Computed values

At the PBEsol on HSE06 geometries level, the (Al_Hf–Ti_Hf) defect complex in hafnium zirconate in #7 (polar orthorhombic phase, Hf and Zr in alternate (001) planes, charge 0, spin 1/2, about C1 symmetry, nucleus: O with 1 Al at 1.87 Å, 1 Zr at 2.25 Å and 1 Ti at 2.71 Å, with the most spin) (remark: a lower, rearranged state exists) shows an isotropic ¹⁷O hyperfine coupling a of -28.4 MHz, an axial ¹⁷O hyperfine coupling b (A∥ = a + 2b) of -91.7 MHz, a quadrupole coupling eQVzz/h of ¹⁷O of -9.15 MHz and a net spin on the atom (in its Voronoi cell) of 0.604 electrons. At the r2SCAN on HSE06 geometries level, the (Al_Ga–Fe_Ga) defect complex in beta-gallium sesquioxide in #12 (charge +1, spin 2, on the Ga site with 6 O at a mean 2.00 Å and the Ga site with 6 O at a mean 2.00 Å, about C1 symmetry, nucleus: O with 1 Fe at 1.89 Å and 3 Ga at 1.91 to 2.18 Å, 1.89 Å from the atom with the most spin) (remark: the ground state is unsure; in a test radical the isotropic part was over 25% off the all-electron value) shows an isotropic ¹⁷O hyperfine coupling a of -4.16 MHz and an axial ¹⁷O hyperfine coupling b (A∥ = a + 2b) of 2.65 MHz. According to HSE06, the (Mg_Hf–Cu_i) defect complex in monoclinic hafnium(IV) oxide (charge +2, spin 1/2, about C1 symmetry, nucleus: O with 1 Cu at 1.81 Å, 2 Hf at 2.17 to 2.27 Å and 1 Mg at 2.23 Å, 2.71 Å from the atom with the most spin) has an isotropic ¹⁷O hyperfine coupling a of -15.1 MHz, an axial ¹⁷O hyperfine coupling b (A∥ = a + 2b) of -8.20 MHz, a quadrupole coupling eQVzz/h of ¹⁷O of -7.39 MHz, a field-gradient asymmetry η of 0.12, a net spin on the atom (in its Voronoi cell) of 0.046 electrons and a net s spin on the atom (in its PAW sphere) of 0.002 electrons. According to DD-PBE0 on HSE06 geometries, the (Al_Mg–Ti_Mg) defect complex in magnesium monoxide in #225 (charge 0, spin 3/2, about C2v symmetry, nucleus: O with 1 Al at 1.99 Å and 5 Mg at 2.09 to 2.22 Å, 4.63 Å from the atom with the most spin, mean of 2 alike) has an isotropic ¹⁷O hyperfine coupling a of -1.54 MHz, an axial ¹⁷O hyperfine coupling b (A∥ = a + 2b) of -0.13 MHz, a quadrupole coupling eQVzz/h of ¹⁷O of -1.65 MHz and a net spin on the atom (in its Voronoi cell) of 0.002 electrons.